Computed values

We ran RPBE on rescaled r2SCAN geometries on a free-standing 1.21 nm diameter [2-1-10] nanowire of WC (space group P-6m2) (32 atoms per repeat, as W16C16, 300 K, current along the wire) (remark: not checked against measurements; functionals differ widely on its moments; its moments gain little, and may vanish with more k-points) and found that its ballistic Landauer conductance is 7.45 G₀, its G_ballistic/A is 0.497 ×10¹⁵ S/m², its ratio of ballistic conductance per cross-sectional area to that of the bulk is 1.81, its conductivity normalised by its bulk value at the same constant τ is 1.18 and its majority-spin fraction of the ballistic conductance is 48 %.
When Ru_Al in α-Al₂O₃ (space group R-3c, rhombohedral) (1E20 defects/cc, defect charge -1, free-carrier scattering off) is calculated with r2SCAN + T-matrix and Boltzmann transport (remark: this method missed its lab check on dopants that give free carriers), the average defect scattering rate of 2 THz phonons from mass contrast alone is 0.68 ns⁻¹, the average defect scattering rate of 3 THz phonons from mass contrast alone is 5.4 ns⁻¹, the average defect scattering rate of 4 THz phonons from mass contrast alone is 38 ns⁻¹, the average defect scattering rate of 6 THz phonons from mass contrast alone is 200 ns⁻¹, the average defect scattering rate of 8 THz phonons from mass contrast alone is 82 ns⁻¹ and the average defect scattering rate of 12 THz phonons from mass contrast alone is 42 ns⁻¹.
When the band of the antisymmetric Ge-H stretch of GeH3 bonded to Ge (2 modes per cell) at the reacting site after the step GeH4(g) → GeH3* + H* (at the two atoms of one dimer (bare Si and bare Ge)) on Si(001)-(2×1) surface terminated with hydrogen except at the reaction site (computational cell 2.4 nm² in area) is calculated with rev-vdW-DF2 (remark: the product may have lower forms), the average interatomic distance in the bonds that stretch is 1.542 Å.
When GeH₄ on bare C54-phase TiSi₂(001) (coverage 0.64 per nm², reacted: split into GeH3 (on Si and Ti) and H (on Si and Ti), 1 Ge-H bond opened) is calculated with rev-vdW-DF2 (remark: not checked against measurements; the thin slab distorts; the surface is metastable, as it has a lower form; other products may be lower), the reactive chemisorption energy, gas-phase reference (negative = exothermic) is -1.28 eV.
We ran HSE06-D3(BJ) on r2SCAN+rVV10 geometries on a parallel bilayer of MoS2 midway between AbA BcB and AbA CaC stacking (under a vertical pressure of 8 GPa, sites lettered from the bottom, anions in capitals) (remark: not checked against measurements; sensitive to the layer spacing, which this method didn't relax) and found that its total energy (enthalpy under pressure) referenced to AbA BcB stacking is 71.19 meV per unit cell.
We ran DFT-r2SCAN on Ni2Zn3Si (space group Fd-3m) (r2SCAN structure) and found that its average Fermi velocity is 6.39 ×10⁵ m/s.
We ran RPBE-D3//r2SCAN+rVV10 on SiH₄ adsorbed on fluorinated monoclinic HfO₂(001) with 7.6 bridging F per nm² (non-dissociative adsorption, θ = 0.95 nm⁻²) (remark: not checked against measurements; one of several forms of this termination; the surface is metastable, as it has a lower form) and found that its electronic adsorption energy ΔE_ads, exothermic negative is -0.33 eV.
We ran r2SCAN+rVV10 on the reaction O-H* + TiCl4 → O-TiCl3* + HCl (first ligand exchange) on hydroxylated anatase TiO₂(001) with 4.7 terminal OH/nm² (slab model with a 1.28 nm² lateral cell) (remark: other bonds change too) and found that its length of the newly formed Ti-O bond in the product is 1.74 Å.
When As_O in B4 ZnO (charge 0, spin 1/2, about Cs symmetry, nucleus: O with 4 Zn at 1.96 to 1.98 Å, 3.3 Å from the atom with the most spin, mean of 2 alike) is calculated with PBEsol on HSE06 geometries, the ¹⁷O hyperfine coupling (Axx + Ayy + Azz)/3 is -8.27 MHz, the ¹⁷O dipolar hyperfine coupling T (A∥ = a_iso + 2T) is -4.72 MHz, the e²qQ/h for ¹⁷O is -0.90 MHz and the net unpaired spin inside the atomic Voronoi polyhedron is 0.030 electrons.
We ran rev-vdW-DF2//r2SCAN+rVV10 on PCl₃-adsorbed α-quartz SiO₂ (0001) surface, 9.7 geminal silanol groups/nm² (non-dissociative adsorption, θ = 0.70 nm⁻²) (remark: the same calculation in r2SCAN+rVV10 missed its lab check) and found that its electronic adsorption energy ΔE_ads, exothermic negative is -0.29 eV.
When a neutral C atom on Si's site in chlorine-terminated Si(001)-2×1 surface (slab model with a 2.36 nm² lateral cell) is calculated with rev-vdW-DF2//r2SCAN+rVV10 (remark: r2SCAN+rVV10 missed its lab check), the E(layer 6) − E(layer 9) is -0.03 eV.
We ran r2SCAN with HSE06 band edges on Feᵢ in wurtzite AlN (remark: a lower state may be missing; less sure for a partly filled d or f shell; the host's gap may be too narrow) and found that its trap level Et − Ev (+2/+1) is 2.40 eV, its trap depth Ec − Et (+2/+1) is 3.19 eV, its trap level Et − Ev (+1/0) is 3.79 eV and its trap depth Ec − Et (+1/0) is 1.81 eV.
When wz-GaN with a cation-site La concentration of 33.3% ((0001) film, +1% biaxial strain, one Ga₃₂La₁₆N₄₈ SQS, lowest-barrier unconstrained switching path found, 48 f.u.) is calculated with HSE06 on r2SCAN+rVV10 geometries (remark: not checked against measurements; the path passes a structure below both polar states), the barrier height for polarization switching is 25.2 meV per formula unit.
When the reaction chain-C6* → CCCC* + C2* on Ir(111) (chain-C6: a chain of bare carbon atoms) is calculated with RPBE//rev-vdW-DF2 (remark: not checked against measurements), the surface reaction energy ΔE, each adsorbate in its own cell is 0.94 eV.
We ran RPBE ΔSCF on r2SCAN+rVV10 geometries on a surface Ru atom (bonded to 9 Ru, and to C of the adsorbate; 0.1 Å above the adsorbate-free surface's top heavy atom; one of 2 alike) beside the adsorbed product of the step W(CO)5* → W(CO)4* + CO* (earlier: W(CO)6 dissociates at its bond to CO) on uncovered (0001) face of ruthenium (coverage = 0.99/nm2) (remark: its lab check passed, but had no case like this; the product may have lower forms) and found that its Ru 3d5/2 XPS peak position on a Fermi-referenced binding-energy scale calibrated with one measured line is 279.87 eV and its binding energy offset of the ruthenium 3d5/2 photoemission peak from the substrate's own peak is -0.13 eV.
When gaseous Ru(CO)(NH3) (name: ammine(carbonyl)ruthenium) is calculated with ωB97M-V//ωB97X-D3(BJ), the Ru 5s character of the excess-electron orbital in the relaxed anion is 61 %, the Ru 4d character of the excess-electron orbital in the relaxed anion is 27 %, the share of the attached electron's orbital in the relaxed anion not accounted for by the isolated atoms' occupied shells is 6 % and the RMS radius of the excess-electron orbital in the relaxed anion is 2.6 Å.
When Ir on Sc's site in L12 Al3Sc (space group Pm-3m) is calculated with DFT-PBEsol (remark: not checked against measurements), the hydrostatic strain-induced shift in formation energy at ΔV/V = -1.5% is -23 meV, the hydrostatic strain-induced shift in formation energy at ΔV/V = +1.5% is 18 meV, the formation energy relative to the unstrained crystal at -2% biaxial strain in the (001) plane, most stable orientation is -184 meV, the formation energy relative to the unstrained crystal at +2% biaxial strain in the (001) plane, most stable orientation is -66 meV, the E_form(ε = -1%) − E_form(ε = 0), uniaxial σ ∥ [100], lowest-energy orientation is -37 meV and the E_form(ε = +1%) − E_form(ε = 0), uniaxial σ ∥ [100], lowest-energy orientation is -46 meV.
When interstitial H in Ti2AlN (space group P63/mmc) (another low site, H next to 3 Ti and 3 Al and 1 N, 2.03 Å from the nearest ideal Ti site) is calculated with RPBE on rescaled r2SCAN geometries (remark: not checked against measurements), the energy above the r2SCAN ground-state configuration (H coordinated by 1 Al and 3 Ti, ZPE not included) is 0.03 eV.
When an O atom (bonded to 1 Ga and 2 Zn; 3.15 Å from the defect) at an O vacancy holding one H (charge +1; as H on metal; the missing O was bonded to 1 In, 1 Ga and 2 Zn; nearest metals Ga at 1.9 Å, Zn at 2.0 Å, In at 2.3 Å, Zn at 2.6 Å and Ga at 3.5 Å) in underdense amorphous InGaZnO₄ of density 5.53 g/cm³ is calculated with HSE06 on r2SCAN geometries (remark: such values missed their lab check; a learned potential made the glass), the NQCC C_Q for ¹⁷O is 4.57 MHz.
We ran PBE0-D3(BJ) on the gas-phase reaction Ru(dmamp)2 → Ru(dmamp) + dmamp (dmamp: 1-dimethylamino-2-methyl-2-propoxo) and found that its interatomic distance from ruthenium to the oxygen atom of the leaving ligand in the reactant is 1.963 Å, its interatomic distance from ruthenium to the nitrogen atom of the leaving ligand in the reactant is 2.124 Å, its total Wiberg-Mayer bond index to the leaving ligand is 0.98, its sum of Bader atomic charges over the leaving ligand in the reactant is -0.52 e and its vertical electronic dissociation energy (unrelaxed fragments) is 551 kJ mol⁻¹.
When the gas-phase reaction NiCp(NO) → Ni(NO) + Cp is calculated with r2SCAN-D4//PBE0-D3(BJ) (remark: not checked against measurements; the program warned about an electronic state), the molar enthalpy of reaction at 298 K is 446.9 kJ mol⁻¹.
We ran DFT-HSE06 on the Fe_Ga–V_N complex in wurtzite GaN (space group P6₃mc, hexagonal) (charge +3, spin 5/2, about C3v symmetry, nucleus: Ga with 4 N at 1.93 to 1.95 Å, 5.0 Å from the atom with the most spin, mean of 3 alike) and found that its ⁶⁹Ga quadrupole coupling constant is -8.28 MHz, its electric field gradient asymmetry parameter is 0.75 and its net unpaired spin inside the atomic Voronoi polyhedron is 0.000 electrons.
When C absorbed interstitially just under the Si-terminated (112) surface of WSi₂ (tetragonal) (1.2 × 10¹⁴ C atoms/cm², most stable position in the 2.15–4.3 Å depth range) is calculated with r2SCAN+rVV10 on rescaled rev-vdW-DF2 geometries (remark: the same calculation in rev-vdW-DF2 missed its lab check on pure metals; a host atom moved far off its site), the absorption energy (μ_C = E(CH₄) − 2 E(H₂), gas-phase references, exothermic negative) is 4.61 eV and the energy relative to adsorbed C is 2.26 eV.
We ran B2GP-PLYP-D3(BJ)//ωB97X-D3(BJ) on the dissociative attachment process e + SiOF₂ → O + SiF₂⁻ in the gas phase (remark: not checked against measurements) and found that its thermochemical threshold at 0 K is 4.96 eV.